Calculated properties

We ran HSE06 hybrid DFT on interstitial Cr in diamond cubic Si (Fd-3m) (charge +1, spin 5/2, about Td symmetry, nucleus: Si with 4 Si at 2.33 to 2.42 Å and 1 Cr at 2.47 Å, 2.47 Å from the atom with the most spin, mean of 4 alike) (remark: the isotropic part lacks core polarization) and found that its ²⁹Si A-tensor principal component of least magnitude is 7.44 MHz, its ²⁹Si principal hyperfine coupling constant (intermediate in magnitude) is 7.44 MHz and its ²⁹Si A-tensor eigenvalue of greatest magnitude is 9.52 MHz.